Computed values

Formula	Symmetry	System	Theory	Remark	Common logarithm of the vacancy content per matrix atom that puts half of the Cl in Cl–vacancy complexes at 100 °C	Common logarithm of the vacancy content per matrix atom that puts half of the Cl in Cl–vacancy complexes at 400 °C	Common logarithm of the vacancy content per matrix atom that puts half of the Cl in Cl–vacancy complexes at 800 °C
Ti2AlC	P63/mmc	Cl trapped at a vacancy of Ti	PBEsol on rescaled r2SCAN geometries	not checked against measurements; the lone vacancy reconstructs, with one Al atom moved from its own site to a site of Ti	-49.4	-27.8	-17.8
titanium diboride	#191	Cl bound to the B vacancy	RPBE on rescaled r2SCAN geometries	not checked against measurements	-82.3	-45.9	-29.0
NbAl3	I4/mmm	Cl trapped at a vacancy of Nb	RPBE on rescaled r2SCAN geometries	not checked against measurements	-60.1	-33.3	-20.9